When interstitial Y in diamond cubic Si (Fd-3m) (charge +1, spin 1, about C3v symmetry, nucleus: Si with 4 Si at 2.35 to 2.36 Å, 5.97 Å from the atom with the most spin, mean of 6 alike) is calculated with DD-PBE0 on HSE06 geometries (remark: the ground state is unsure), the site spin magnetisation (Voronoi-cell integration) is 0.007 electrons.

We ran r2SCAN on HSE06 geometries on Au on Hf's site in monoclinic HfO2 (P21/c) (charge -2, spin 1/2, about C1 symmetry, nucleus: Hf with 7 O at 2.05 to 2.29 Å, 3.04 Å from the atom with the most spin) and found that its site spin magnetisation (Voronoi-cell integration) is 0.000 electrons.